DFT results

Crystal; Symmetry; Method; Result
Ca3Y3AgTe8; R-3m; r2SCAN+rVV10; "silver 4d occupation number per atom 9.9; occupied Ag 4d band centre relative to the VBM -3.53 eV; yttrium 4d occupation number per atom 1.9; tellurium 5s occupation number per atom 1.8; occupied Te 5s band centre relative to the VBM -11.27 eV; tellurium 5p occupation number per atom 4.9"
Tl3Y2ScTe6; C2/m; r2SCAN+rVV10; "thallium 6s occupation number per atom 1.9; occupied Tl 6s band centre relative to the VBM -5.60 eV; thallium 6p occupation number per atom 1.0; yttrium 4d occupation number per atom 1.8; scandium 3d occupation number per atom 1.6; occupied Sc 3d band centre relative to the VBM -2.80 eV"
Ca5Bi; Cmmm; r2SCAN; "bismuth 6s occupation number per atom 1.9; centre of gravity of the occupied Bi 6s states with respect to the Fermi energy -11.06 eV; bismuth 6p occupation number per atom 4.9; centre of gravity of the occupied Bi 6p states with respect to the Fermi energy -2.62 eV"
RbGeSbO5; Pna21; r2SCAN; "antimony 5s occupation number per atom 0.7; occupied Sb 5s band centre relative to the VBM -8.02 eV; antimony 5p occupation number per atom 1.1; occupied Sb 5p band centre relative to the VBM -4.50 eV; oxygen 2p occupation number per atom 5.1; occupied O 2p band centre relative to the VBM -1.96 eV"